Computed values

V2O5 [P4/nmm]
functional: r2SCAN+rVV10
theoretical band gap: 1.30 eV
experimental value: V2O5 (Pmmn): band gap = 2.3 eV

MgH [Fm-3m]
functional: GGA-PBE
formation energy: 0.23 eV per atom

Ir7 Tc1 [Fm3̄m, cubic]
functional: linear response in PBEsol
electron-phonon coupling λ: 0.45

Li1 Lu1 Tl2 [F4̄3m, cubic]
functional: r²SCAN
theoretical band gap: 0.00 eV

Ag3 Br4 Cl1 S1 [Cm, monoclinic], non-spin-polarized
functional: r2SCAN+rVV10
formation energy: -0.28 eV per atom

Ge1 P1 Rh4 [P4/mmm, tetragonal]
functional: r²SCAN
share of sunlight that a flat surface absorbs: 36 %
plasmonic quality −ε1/ε2 at 800 nm: 1.02
reflectance at 800 nm: 70 %
transmittance of daylight through a film 10 nm thick: 30 %
contrast of the reflectance between polarisations at 800 nm: 2 points

La1 Th2 [I4/mmm, tetragonal]
functional: GGA-PBEsol
phonon-limited resistivity at 300 K: 30.7 μΩ cm

LiThGeH [P-6m2]
functional: r²SCAN
density: 8.02 g/cm³
energy above competing phases: -75 meV/atom
cohesive energy: 4.20 eV/atom

thallium antimony sulfide [Cm, monoclinic]
functional: HSE06
theoretical band gap: 0.89 eV
experimental value: TlSbS2 (P-1): band gap = 1.42 eV (thermal gap, conductivity vs temperature)

B2 C4 La1 [Cc, monoclinic]
functional: GGA-PBEsol
formation energy: -0.28 eV per atom

lanthanum sulfide bromide [P4/nmm, tetragonal]
functional: r2SCAN+D4
theoretical band gap: 3.19 eV

KMoO2(AsO4) [Fddd]
functional: r2SCAN with independent particles and HSE06's gap
electronic permittivity by independent particles: 3.31
Abbe number: 28.5
spread of the onset of absorption between polarisations: 0.16 eV
absorption coefficient at 589 nm: 0.00 per μm